Crystal	Space group	System	Theory	Remark	Result
monoclinic HfO2	P21/c	La on Hf's site next to Nb on Hf's site, charge +1, spin 1/2, about C1 symmetry, nucleus: O with 1 O at 2.09 Å and 4 Hf at 2.20 to 2.50 Å, with the most spin	r2SCAN on HSE06 geometries	in a test radical the isotropic part was over 25% off the all-electron value	¹⁷O isotropic hyperfine coupling constant -94.4 MHz; electron–nuclear dipolar coupling constant T for ¹⁷O (A∥ = A_iso + 2T) -72.8 MHz
reaction Al(EtCp)(CH3)2* → Al(EtCp)(CH3)* + CH3* on Al-terminated NiAl(100)	-	-	harmonic transition-state theory on optB88-vdW//rev-vdW-DF2	the same calculation in rev-vdW-DF2 missed its lab check on barriers; an adsorbate's ring lies on the surface, and has nearly left its metal	log10(kf/s⁻¹) at 200 °C 8.3; log10(kf/s⁻¹) at 300 °C 9.1; log10(kf/s⁻¹) at 400 °C 9.8; log10 of the backward rate constant in site⁻¹ s⁻¹ at 300 °C and unit coverages 5.6
porous organosilica glass (SiCOH) with Me/Si = 2/3 (simulation cell: Si₂₇C₁₈O₄₅H₅₄)	-	reaction Si-O + CH3OH → Si-OCH3 + H-O of one molecule with one Si-O bond, in the TS for cleavage of one 1.64 Å bond selected for a low saddle-point energy, between the attacked Si (bonded to 3 O, 1 C) and the leaving O (bonded to 2 Si, bond angle 128°)	r2SCAN+rVV10	the glass is a bond-switching model	imaginary-mode wavenumber with the rest of the host held rigid 399 cm⁻¹; d(Si–O) between the attacked and leaving atoms 2.05 Å; r(Si_attacked–O_molecule) 1.79 Å; separation between the incoming molecule's O and the transferred H 1.07 Å; r(leaving O···transferred H) 1.39 Å
amorphous InGaZnO4 (cooled at 270 K/ps)	-	O atom (neighbours Zn at 1.93 Å (which has 4 O), In at 2.06 Å (5 O), In at 2.13 Å (6 O)), defect-free, quenched sample 6, 1 eV broadening, energy scale calibrated to ZnO's measured peak	r2SCAN with a full core hole	not checked against measurements; a learned potential made the glass	O K-edge σ_abs at peak 1 of 2 0.94 Mb; O K-edge absorption cross section at the 2nd of 2 peaks 0.71 Mb
diamond cubic Si	Fd-3m	interstitial Ta, charge +2, 3 unpaired electrons, no free-carrier scattering, 1e20 defects/cm³	r2SCAN + T-matrix and Boltzmann transport	this method missed its lab check on dopants that give free carriers; leaves out scattering by the defect's spin or reorientation	average phonon-defect scattering rate at 1 THz 1.3 ns⁻¹; average phonon-defect scattering rate at 1.5 THz 9.1 ns⁻¹; average phonon-defect scattering rate at 2 THz 48 ns⁻¹; average phonon-defect scattering rate at 3 THz 330 ns⁻¹; average phonon-defect scattering rate at 4 THz 170 ns⁻¹; average phonon-defect scattering rate at 6 THz 180 ns⁻¹
NH₂/H-terminated AlN(101̄0) (one NH₂ on each surface Al, one H on each surface N)	-	band of the Al-N stretch of NH2 bonded to Al (mixed with the motion of the slab's own bonds; the lower in wavenumber of 2 such; 5 modes per cell) at the reacting site before the step N-H* + HfCl4 → N-HfCl3* + HCl, A_cell = 0.9 nm²	PBEsol	not checked against measurements	IIR per cell (E ⊥ surface) 0.0 km/mol
SiOₓ (amorphous, x = 1.5, cell formula Si₄₄O₆₆)	-	reaction Si-Si + H2 → Si-H + H-Si of one molecule with one Si-Si bond, minimum over the sampled bonds of this type	r2SCAN on r2SCAN+rVV10 geometries	barely checked against measurements; the glass is a bond-switching model; probably about 0.2 eV too low, to judge by coupled cluster on molecules	barrier height ΔE‡ relative to the infinitely separated molecule and glass 1.85 eV
gaseous Co(OH)(CO)2	-	-	ωB97X-D3(BJ)	-	molecular dipole moment 2.52 D
zincite (ZnO)	-	sodium at the zinc position next to an oxygen monovacancy, spin-polarized, total moment 0 μB at charge state +1 and 1 μB at charge state 0	HISS	one charge is never the lowest (negative U); from an extrapolated curve; such values missed their lab check	E_rel (q = 0, from the q = +1 geometry) 1.17 eV; Huang–Rhys factor in charge state 0, starting from the geometry of charge state +1 61
InGaZnO₄ (R3m) doped with niobium to 4.9×10²⁰ atoms/cm³ (4% of the gallium sites)	-	periodically doped crystal, Ga and Zn segregated by layer, neutral dopants in a Cs configuration, cell held at the pristine r2SCAN size and shape, no spin-orbit interaction	LAK on r2SCAN geometries	not checked against measurements	mean energy of the second-lowest Nb d level in the conduction band above the valence band edge 4.06 eV; bottom of the second-lowest Nb d level in the conduction band above the valence band edge 3.96 eV; upper band edge of the 2nd-lowest Nb d level in the CB above the VB edge 4.12 eV; filling fraction of the second-lowest-lying Nb d state in the conduction band 0.0 %; share on Nb of the second-lowest Nb d level in the conduction band 55 %
H_i near the SiO₂/Si-strained Si₀.₅Ge₀.₅(001) interface	-	within amorphous SiO₂, 5.4 Å off interface 1, attached to 1 O in charge state q = +1, to 1 Si in charge state q = -1	HSE06	one site in one model; shallow levels aren't counted; its depth differs with its charge	equilibrium charge state with EF = E_VBM of Si₀.₅Ge₀.₅ 1 e; most stable defect charge when the Fermi energy is at the bottom of the Si₀.₅Ge₀.₅ conduction band -1 e
amorphous In-Zn oxide (In:Zn = 1:5)	-	Zn atom (bonded to 4 O; 2.64 Å from the defect) at an O vacancy with one H 2.3 Å away (charge -1; as H on metal; the missing O was bonded to 1 In and 4 Zn; the metals nearest to the vacant site are Zn at 1.5 Å, Zn at 1.7 Å, Zn at 2.0 Å, Zn at 2.4 Å and In at 2.4 Å)	r2SCAN	not checked against measurements; a learned potential made the glass; it may ionize in a larger cell; metals trap two of the electrons, and in HSE06 such forms are almost never as stable as charge +1; without the cell's charged background, about 0.2 eV higher per unit of positive charge; with the core hole its sign may differ	initial-state chemical shift of the Zn 1s binding energy from its mean in the defect-free film -0.02 eV; Zn 1s binding energy shift without final-state effects, relative to the same atom in the absence of the defect -0.06 eV
reaction Ir(hfac)(CO)2* → Ir(hfac)(CO)* + CO* on Ir(111) precovered with 5.6 CO per nm²	-	1.61 nm² cell, hfac: hexafluoroacetylacetonate	harmonic transition-state theory on RPBE//rev-vdW-DF2	may be too fast, as any rise to the separated fragments isn't counted	log10(sr) at 300 °C, with sr the reactive sticking coefficient without blocking by the layer -30.9
α-quartz GeO₂	P3₁21	yttrium at the germanium position, charge +1, spin 1, about C1 symmetry, nucleus: Ge with 4 O at 1.72 to 1.81 Å, 4.04 Å from the atom with the most spin	HSE06	a lower, rearranged state exists; the ground state is unsure; the isotropic part lacks core polarization	germanium-73 hyperfine tensor eigenvalue closest to zero 8.95 MHz; principal HFCC A(⁷³Ge), intermediate in magnitude 9.11 MHz; largest-magnitude principal value of the ⁷³Ge hyperfine tensor 9.70 MHz
hydroxylated (001) surface of anatase TiO₂ with 4.7 terminal OH groups per nm²	-	C atom (in C6H18N3Ti; bonded to 3 H and N; one of 6 alike) of the adsorbed product of the step O-H* + Ti(NMe2)4 → O-Ti(NMe2)3* + HNMe2, coverage 0.78 × 10¹⁴ cm⁻²	PBEsol ΔSCF on r2SCAN+rVV10 geometries	not checked against measurements; the real surface's full reconstruction is left out; the product may have lower forms	core-level C 1s binding-energy shift relative to C bonded to 3 H and N in gaseous Ti(NMe2)4, a mean over 8 such atoms -0.20 eV
polar orthorhombic (Pca21) HfO₂ with Al on 6.25% of the cation sites and Ta on 6.25% of the cation sites	-	+2% biaxial strain relative to the polar phase's (001) plane, lowest-energy orientation for this phase, one Hf₂₈Al₂Ta₂O₆₄ SQS cell	r2SCAN+rVV10	not checked against measurements	excess energy over the monoclinic thin film 59.6 meV per formula unit